Simulation summary

| Compound | Space group | System | Theory | Formation energy [eV atom⁻¹] |
|---|---|---|---|---|
| trigonal CuIN | P3̄m1 | - | r²SCAN+D3 | -0.09 |
| inverse spinel FeGa₂O₄ | Imma | - | r²SCAN+rVV10 | -1.90 |
| hexagonal InLaRh | P6̄2m | ISPIN = 1 | r²SCAN | -0.81 |
| LaRhN | P42/mmc | - | r²SCAN | -1.01 |
| monoclinic BF₆H₂K | C2 | - | PBE | -2.42 |
| orthorhombic F₆PbRb₂ | Cmcm | - | r²SCAN+rVV10 | -2.66 |
| orthorhombic AuCuK₂O₂ | Imm2 | - | HSE06+D3 | -0.91 |
| CaFe2Br6 | Pnnm | - | r²SCAN+U+rVV10 | -1.27 |
| orthorhombic CoCuLaO₅Sr | Pmm2 | - | HSE06 | -2.13 |
| triclinic BaP₂S₄Si₃ | P1 | - | r²SCAN+rVV10 | -0.87 |
| orthorhombic AgLi₂NaO₂ | Ibam | - | r²SCAN | -1.36 |
| monoclinic AlGeKO₄ | Cc | - | PBE | -2.25 |
| AuOCl | Pmmn | - | optB86b-vdW | -0.07 |
| tetragonal AsNbSi | P4/nmm | - | r²SCAN | -0.64 |
| monoclinic Co₆CuO₇ | C2/m | - | r²SCAN+U | -1.15 |
| TlLu6Sc5O18 | P21/c | - | HSE06 | -3.38 |
| CsPt2Te3 | R-3m | - | r²SCAN+rVV10 | -0.68 |
| TiTc2O6 | C2/m | - | r²SCAN | -2.19 |
| tetragonal Hf₅Nb₃Te₄ | P4mm | - | r²SCAN+D4 | -0.55 |
| hexagonal AlGe₅Mn₆Y | P6̄m2 | - | r²SCAN | -0.30 |
| CdSiN2 | I-42d | - | r²SCAN | -0.73 |
| trigonal Bi₈Mn₇ | P3̄m1 | - | r²SCAN+rVV10 | -0.02 |
| hexagonal PtSnTb | P6̄2m | - | PBE | -1.08 |
| hexagonal Pd₂SbTl | P6̄m2 | - | LDA | -0.32 |